DFT results

compound & case & theory & remark & total energy relative to the favored structure with -42m site symmetry [eV] & average C nearest-neighbor distance [angstrom] & length of the shortest bond to carbon [angstrom] & longest bond distance from C to its first coordination shell [angstrom] & off-site displacement of the carbon atom [angstrom] \\
\hline
carbon-doped Si3Ge (P-4m2) containing 1.9×10²⁰ cm⁻³ of substitutional C_Si (0.521% of that sublattice) & ordered alloy, periodic array of neutral dopants, site beside 4 Si, at the undoped r2SCAN lattice, a competing form, moved to the site beside 2 Si and 2 Ge, site symmetry mm2 & r2SCAN & not checked against measurements & 0.28 & 2.058 & 1.996 & 2.120 & 0.04 \\